First-principles data

We ran r2SCAN on NaLiIn₂Te₄ (I-4) and found that its hole mass (harmonic mean over directions) is 0.463 m_e. When TiWGe (P-62m) is calculated with PET-OMAD-S (machine-learned potential), the shear modulus (Hill average) is 73.92 GPa, the Young's modulus (Hill average) is 196.4 GPa, the elastic constant C11 is 308.6 GPa, the elastic constant C12 is 163.7 GPa, the elastic constant C13 is 142.8 GPa and the elastic constant C33 is 231.3 GPa.